Calculated properties

Within MS0, orthorhombic Pd$_6$In$_3$Hf$_2$Ga (space group Cmmm) is found to have a calculated VBM–CBM gap of 0.00 eV.
monoclinic Al$_2$Se$_2$ClBr (space group Cm) (cell parameters taken from Al$_2$Te$_2$ClBr) was studied in r2SCAN+D3(BJ), where its calculated E$_g$ (direct) equals 3.381 eV.
orthorhombic Cs$_2$SnBrI$_3$ (space group Immm) was studied in GGA-PBEsol (remark: without LO-TO splitting), where its maximum zone-center phonon frequency (no LO-TO splitting) equals 110 1/cm.
tetragonal In$_2$SnS (space group I$\bar{4}$2d) (under biaxial strain of -0.75% in the (001) plane) was studied in PET-OMat-S (machine-learned potential) (remark: without LO-TO splitting), where its maximum zone-center phonon frequency (no LO-TO splitting) equals 208 1/cm.